Sr2FeZnO6 (space group Fm-3m), at 6 GPa by DFT (PBEsol) → mean density of states in a window of roughly ±0.2 eV centred on E_F 0.465 states/eV per atom, DOS spin polarization near E_F -67.61 %, highest spin magnetic moment among all atomic sites 2.293 Bohr magnetons